Calculated properties

[ωB97M-V//ωB97X-D3(BJ)] gas-phase dissociation Si(SiMe3)Cl3⁻ → SiCl3 + SiMe3⁻ (remark: not checked against measurements): dissociation energy at 0 K = 3.13 eV
[r²SCAN+rVV10] Hf0.5Zr0.5O2 in the tetragonal P42/nmc phase with 6.25% germanium substitution on the cation sublattice, polar-phase (111) in-plane lattice, ε∥ = -1%, this phase in its lowest-energy epitaxial orientation, single quasirandom Hf15Zr15Ge2O64 supercell (remark: not checked against measurements; the tetragonal cell is distorted, and is tetragonal only on average): shortest edge of the pseudocubic cell = 5.063 Å, middle edge of the pseudocubic cell = 5.089 Å, longest edge of the pseudocubic cell = 5.217 Å